BeSe(110)/TiO2(110) [P42/mnm] stack
functional: r²SCAN+rVV10 with HSE06 band edges
valence band lineup (film measured from the substrate): 1.20 eV
conduction band lineup (film measured from the substrate): 1.16 eV

Na(110) on InP(110)
functional: r²SCAN+rVV10
shortest nearest-neighbor distance across the interface: 2.83 Å
interface dipole Δ: -2.00 eV

Pd3Te2(110) on BaMg2As2(0001)
functional: r²SCAN+rVV10
shortest nearest-neighbor distance across the interface: 2.50 Å
interface dipole Δ: 1.44 eV

Mo(100) on Cu(100), coincidence cell 4
functional: r²SCAN+rVV10
work of interfacial separation: 3.67 J/m^2
shortest nearest-neighbor distance across the interface: 2.43 Å
contact potential Vc: -0.796 eV

monoclinic HfO2(111) on AgCu2PS4(010)
functional: r²SCAN+rVV10
work of interfacial separation: 0.564 J/m^2
shortest nearest-neighbor distance across the interface: 1.99 Å
interface dipole Δ: -0.128 eV

Na2PtO2(010) on CaCl2(110), coincidence cell 2
functional: r²SCAN+rVV10
work of interfacial separation: 1.07 J/m^2
shortest nearest-neighbor distance across the interface: 2.26 Å
interface dipole Δ: -2.09 eV

monoclinic HgCd2O3 in No. 12
functional: HSE
calculated smallest direct gap: 1.55 eV
calculated band gap including spin-orbit coupling: 1.41 eV

BaO2(110) on RuSb2(010)
functional: r²SCAN+rVV10
work of interfacial separation: 0.354 J/m^2
shortest nearest-neighbor distance across the interface: 3.40 Å
interface dipole Δ: -1.47 eV

IrLu on a-Al2O3
functional: r²SCAN
remark: a learned potential made the glass
Φm of the separated electrode: 2.99 eV
work of adhesion Wad for rigid separation: 2.74 J/m^2

NiSi2(111) contact to single-layer WS2
functional: r²SCAN+rVV10
work of adhesion W_adh for rigid separation: 0.350 J/m^2
monolayer–substrate separation: 3.17 Å
WF of the contact: 4.66 eV
vacuum-level shift ΔE_vac upon sheet adsorption: -0.0492 eV

InBr(010)/BaSnO3(100) stack
functional: r²SCAN+rVV10 with HSE06 band edges
valence band lineup (film measured from the substrate): 2.18 eV
conduction band lineup (film measured from the substrate): 0.902 eV

Hf(0001)/BaMg2Bi2(0001) Schottky contact
functional: r²SCAN+rVV10 with HSE06 band edges
remark: this method failed a lab check: a barrier's change between two metals on one substrate
n-type SBH: -0.0670 eV

R-3m Ba2NF(10-14) on P42/mnm SnO2(100)
functional: r²SCAN+rVV10 with HSE06 band edges
valence band lineup (film measured from the substrate): 3.21 eV
conduction band lineup (film measured from the substrate): 2.20 eV

Y2BiO2(001) on InGaSb2(001) [zincblende (100)]
functional: r²SCAN+rVV10
remark: this method failed a lab check: work of separation
work of interfacial separation: 1.83 J/m^2

NaCl(100)/PbClF(001) stack
functional: r²SCAN+rVV10 with HSE06 band edges
valence band lineup (film measured from the substrate): -0.00251 eV
conduction band lineup (film measured from the substrate): 2.40 eV

Fm-3m Mg2Si(110) on Fm-3m NaI(110), fit 2
functional: r²SCAN+rVV10
work of interfacial separation: 0.390 J/m^2
shortest nearest-neighbor distance across the interface: 2.85 Å
interface dipole Δ: 0.920 eV

Hf on amorphous HfO2
functional: r²SCAN
remark: a learned potential made the glass
Φm of the separated electrode: 3.56 eV
work of adhesion Wad for rigid separation: 3.94 J/m^2

I41/amd Mo2N(001) on P-4m2 InGaAs2(001) [zincblende (100)]
functional: r²SCAN+rVV10
shortest nearest-neighbor distance across the interface: 2.69 Å
interface dipole Δ: -0.417 eV

cubic CdSe(110) on ZnIn2Te4(100), coincidence cell 2
functional: r²SCAN+rVV10
work of interfacial separation: 0.224 J/m^2
shortest nearest-neighbor distance across the interface: 2.57 Å
interface dipole Δ: -0.226 eV

monoclinic CuGe2As3 in No. 9
functional: r²SCAN+rVV10
shear modulus G: 43 GPa
E: 108 GPa

Al3Pt on amorphous ZrO2
functional: r²SCAN with HSE06 band edges
remark: a learned potential made the glass; doubtful
p-type SBH: 4.26 eV

Pnnm FeP2(010) on R-3m Sr3V2O8(0001)
functional: r²SCAN+rVV10 with HSE06 band edges
valence band lineup (film measured from the substrate): -0.326 eV
conduction band lineup (film measured from the substrate): -3.94 eV

BeS(110) on CaO(100), coincidence cell 2
functional: r²SCAN+rVV10
work of interfacial separation: 1.00 J/m^2
shortest nearest-neighbor distance across the interface: 1.52 Å
interface dipole Δ: 3.55 eV

Pd(111) on Cu2SiS3(010)
functional: r²SCAN+rVV10
shortest nearest-neighbor distance across the interface: 2.22 Å
interface dipole Δ: 0.333 eV